First-principles data

Q: What does PET-OMat-S (machine-learned potential) give for rhombohedral ordered PdGe0.25Si0.75 (#146) (remark: without LO-TO splitting)?
A: The highest phonon wavenumber at q = 0 (without LO–TO splitting) is 256 1/cm.